Calculated properties

When trigonal Mg6SeS2Te3 (P31m) (biaxially strained by +1% in the (0001) plane) is calculated with r²SCAN, the electron band mass is 0.25 mₑ.